DFT results

α-cristobalite SiO2(101) with 4.9 single silanols per nm², band of the bend of OH bonded to Hf and Si (one mode per cell) at the reacting site before the step O-HfI3* + H → O-HfI2* + HI (earlier: HfI4 binds at O-H and loses I as HI), 1.6 nm² cell by r2SCAN+rVV10 (remark: such values missed their lab check in r2SCAN+rVV10) → harmonic wavenumber 1153 cm-1, harmonic wavenumber with D in place of H 873 cm-1